DFT results

According to r2SCAN+rVV10, a Hf atom (in C12H33HfN4, which has no bond to the surface; bonded to 4 N) of reacted Hf(NEtMe)4 (turned into C12H33HfN4 (with H from the slab, with no bond to the surface)) on Ru(0001) slab with H adatoms in threefold fcc sites at full monolayer coverage (adsorption density 0.63 nm⁻²) (remark: other products may be lower) has a minimum Hf–N bond length of 1.99 angstrom, a longest Hf–N bond length of 2.34 angstrom and a Δz above the uppermost heavy atom of the adsorbate-free surface of 4.7 angstrom.